SiO2 on 3C-SiC(001), model's 65 Si atoms bonded to four C in the 3C-SiC in a stack by PBEsol on HSE06 geometries (remark: atoms' shifts narrowly missed their lab check; one small model of the interface; the frozen core made Si's shifts 12% too large in test molecules) -> mean initial-state Si 2p binding-energy shift (relative to the mean line inside the 3C-SiC) 0.01 eV, lowest initial-state Si 2p binding-energy shift (relative to the mean line inside the 3C-SiC) -0.22 eV, highest initial-state Si 2p binding-energy shift (relative to the mean line inside the 3C-SiC) 0.25 eV